DFT results

Crystal	Space group	System	Functional	Calculated lowest direct bandgap [eV]	measured
antifluorite Mg2Ge	Fm-3m	-	GW (G0W0@PBEsol)	1.768	smallest direct gap = 1.6 eV (fluorite, Γ15 to Γ1 transition, from optical spectra)
HgTl2PbBr4	C2/m	-1% biaxial strain in the (100) plane	HSE06 hybrid DFT	2.912	-
monoclinic TCNE	P21/c	at 6 GPa	HSE06+D3	2.615	-
tetragonal Hf2GeSiO8	P-4m2	-	GW (G0W0@PBEsol)	5.418	-